{"compound": "InGaZnO4 (amorphous, quench rate = 3 K/ps)", "system": "Ga atom (with a share of the trapped electrons; neighbours O at 1.85, 1.91 and 1.95 Å; nearest metal Ga at 2.37 Å; 1.92 Å from the defect) at an O vacancy (charge 0; the missing O was bonded to 3 Ga; nearest metals Ga at 1.7 Å, Ga at 1.9 Å, Ga at 2.4 Å, Ga at 2.8 Å and Zn at 3.3 Å)", "method": "r2SCAN", "remark": "not checked against measurements; a learned potential made the glass; with the core hole its sign may differ", "Ga 1s binding energy shift in the initial-state approximation, relative to the Ga mean in the pristine film [eV]": 0.21, "initial-state Ga 1s core-level binding energy shift relative to the same atom in the defect-free structure [eV]": -0.11}